DFT results

Crystal  System  Theory  Remark  Result
α-cristobalite SiO2(101) with 4.9 single silanols per nm²  band of the O-H stretch of hydrogen-bonded OH bonded to Si (the 4th highest in wavenumber of 4 such; one mode per cell) at the reacting site before the step Si-O-H* + HfCl4 → Si-O-HfCl3* + HCl (earlier: SiCl4 binds at O-H and loses Cl as HCl, then H2O replaces the grafted group's Cl with OH, releasing HCl (three times)), 1.6 nm² cell  r2SCAN+rVV10  not checked against measurements  infrared intensity (per cell, field normal to the surface) 8.1 km/mol
Si(100)-(2×1)-H phase with all dimers doubly occupied as H–Si–Si–H  band of the bend of CH bonded to two C (mixed with the C-O stretch of O bonded to C and Ir; the higher in wavenumber of 2 such; 2 modes per cell) at the reacting site after the step Si-H* + Ir(acac)3 → Si-Ir(acac)2* + Hacac, A_cell = 1.2 nm²  rev-vdW-DF2  not checked against measurements; the product may have lower forms  infrared intensity (per cell, field normal to the surface) 0.2 km/mol
β-phase Si3N4 (0001) surface with areal densities of 6.0 NH2/nm² and 6.0 NH/nm²  band of the N-H stretch of hydrogen-bonded NH2 bonded to Hf and Si (the lower in wavenumber of 2 such; one mode per cell) at the reacting site after the step N-HfCl(NH2)2* + NH3 → N-Hf(NH2)3* + HCl (earlier: HfCl4 binds at N-H and loses Cl as HCl, then NH3 replaces the grafted group's Cl with NH2, releasing HCl (twice)), A_cell = 1.5 nm²  DFT (PBEsol)  not checked against measurements; the product may have lower forms; rough, from few k-points  infrared intensity (per cell, summed over both in-plane directions) 590 km/mol